Computed values

PBEsol on rescaled r²SCAN geometries predicts that cleavage through a sheet of Nb on Ti sites in the (100) plane of TiN in Fm-3m (2.79 Nb per nm² or 1 per 4 primitive cells of the plane, neutral cell, cut between atomic planes 2.12 Å apart, with Ti and N outermost on both sides) (remark: not checked against measurements) has a change in the rigid work of separation per Nb atom (from the pure crystal's) of 0.06 eV, a peak traction (in rigid separation, estimated at r2SCAN's peak opening) of 34.1 GPa and a relative change in the peak traction (from the pure crystal's, estimated at r2SCAN's peak opening) of 1.7 %.